PBE run on Rb2Cd2Cl3I3 (P-4m2), on the lattice of Cs2Cd2Cl3I3 finished: mean distance to the nearest neighbour = 3.025 Å, mean distance from the Rb site to its 12 nearest neighbours = 4.047 Å
PBE run on Co2PI (P-6m2, no. 187), lattice fixed to that of Fe2PI finished: density of states within about 0.2 eV of the Fermi level = 1.132 states/eV per atom, mean Fermi velocity = 1.964 10⁵ m/s, spin polarisation near the Fermi level = -49.78 %, largest spin moment on one atom = 0.523 μB
GFN1-xTB (tight binding) run on Zr2Se3S, sheet finished: calculated smallest direct gap = 0.718 eV
HSEsol run on MgB2C2 (Pnnm, no. 58) finished: calculated band gap = 2.19 eV
PET-OMat-S (machine-learned potential) run on MnZn (Pm-3m, no. 221), biaxially strained by +2% in the (110) plane finished: energy relative to the unstrained cell = 6.298 meV/atom, mean in-plane stress, positive in tension = 3.509 GPa
WC run on LiPbTiH6 (F-43m, no. 216) (remark: doubtful: it includes the strain energy of another functional's geometry) finished: formation energy = 0.09 eV/atom
PET-OMat-S (machine-learned potential) run on TaNbC2 (P-6m2) finished: lowest optical phonon at the zone centre (negative if imaginary) = 122.0 cm⁻¹
PET-OMat-S (machine-learned potential) run on GeSiO4 (Cmmm, no. 65), biaxially strained by -1% in the (001) plane finished: lowest optical phonon at the zone centre (negative if imaginary) = 161.6 cm⁻¹
TPSS run on Pt3CoSi4 (P21/m, no. 11), biaxially strained by +3% in the (010) plane finished: density of states within about 0.4 eV of the Fermi level = 0.281 states/eV per atom, energy relative to the unstrained cell = 17.54 meV/atom, mean in-plane stress, positive in tension = 6.051 GPa
LDA run on FeCoPtNi (Pmmm) (remark: doubtful) finished: mean Fermi velocity = 3.346 10⁵ m/s
LDA run on SbTe (P63/mmc) (remark: doubtful) finished: density of states within about 0.2 eV of the Fermi level = 0.696 states/eV per atom
PBE+D3(BJ) run on SnGe3Si2N8 (Pm) finished: calculated band gap = 2.34 eV